TiV2Mo [P4/mmm] by r2SCAN => Bader volume averaged over Ti sites 12.5 Å3, Bader volume averaged over V sites 14.1 Å3, Bader volume averaged over Mo sites 19.0 Å3
FeBiBa2Se5 [Pnma] by r2SCAN+rVV10 => valence-band separation E_v1 − E_v2 within the VBM spin channel 0.00 eV
Sn5BiSe6 [C2/m] by r2SCAN+rVV10 => ΔH_f -0.38 eV per atom
scandium chromite [P213] by r2SCAN+U => E_above_hull 87 meV/atom, calculated density 4.46 g/cm^3
Ag2La2O2TeSe [P4mm] by r2SCAN => effective mass of electrons in the (001) plane 0.32 m_0, electron effective mass along [001] 0.35 m_0
Pd2Ni2Zr2HfAs4 [Pm] by r2SCAN => second-order elastic constant C44 67.3 GPa, second-order elastic constant C55 56.9 GPa, second-order elastic constant C66 73.1 GPa, second-order elastic constant C15 0.2 GPa, second-order elastic constant C25 0.2 GPa, second-order elastic constant C35 -9.1 GPa
MoZnCa2O6 [P21/c] by r2SCAN => second-order elastic constant C11 240 GPa, second-order elastic constant C12 105 GPa, second-order elastic constant C13 113 GPa, second-order elastic constant C22 242 GPa, second-order elastic constant C23 123 GPa, second-order elastic constant C33 232 GPa
barium digermanate [Cmce] by r2SCAN => bandgap pressure coefficient α_P 43.7 meV/GPa, computed bandgap volume deformation potential α_V -4.61 eV, computed direct-gap volume deformation potential a_V -4.61 eV, bulk modulus 106 GPa
La2ScTaO7 [Imma] by r2SCAN => DOS effective mass m_d* of the conduction band 4.1 m_0, effective density of states in the conduction band at room temperature 2.1e+20 per cm³, energy offset of the second conduction band from the first 0.00 eV, hole effective mass 1.8 m_0, m_dh* 2.5 m_0, effective density of states at the valence band edge at room temperature 9.9e+19 per cm³
InZnAuSc [F-43m] by r2SCAN => minimum Au–In interatomic distance 2.89 Å, minimum Sc–Au interatomic distance 2.89 Å, minimum Sc–Zn interatomic distance 2.89 Å
OsEuO4 [P-1] by r2SCAN => ρλ figure of merit along the worst transport axis 172 ×10⁻¹⁶ Ω m², transport spin polarisation 68 %
TiTaSn4 [I4/mcm] by r2SCAN => second-order elastic constant C11 148 GPa, second-order elastic constant C12 56.8 GPa, second-order elastic constant C13 71.6 GPa, second-order elastic constant C33 184 GPa, second-order elastic constant C44 40.7 GPa, second-order elastic constant C66 61.2 GPa
IrInO4 [P21/c] by HSE06 => computed lowest direct bandgap 1.34 eV
Bi4KF13 [I-4] by HSE06 => computed E_g 6.60 eV
V3S [I-42m] by r2SCAN => hyperbolic bandwidth 0.00 eV, absorptive part ε_2 of the interband dielectric function averaged from 800 to 2500 nm 62
Tl2Pd3Sr [P6/mmm] by r2SCAN => average net Bader charge per Sr atom 1.44 e, average net Bader charge per Pd atom -0.46 e, average net Bader charge per Tl atom -0.02 e